Computed values

Task: estimate the HSE06 result for vacant O site near the boundary between Al₂O₃ and GaN(0001) (interface 1 between GaN (Ga face, (0001)) and amorphous Al₂O₃, 3.6 Å into the Al₂O₃, 3 Al nearest neighbours) (remark: one site in one model; a lower structure may be missing; this method missed its lab check).
Answer: transition level above valence band of GaN (+2/0) 2.65 eV, transition level below conduction band of GaN (+2/0) 0.56 eV, transition level above valence band of amorphous Al2O3 (+2/0) 3.45 eV and transition level below conduction band of amorphous Al2O3 (+2/0) 1.98 eV